Calculated properties

- Al3 Mn1 Ta2 (R-3m), (11-23)-oriented surface: DFT-r2SCAN surface energy 2.2 J/m²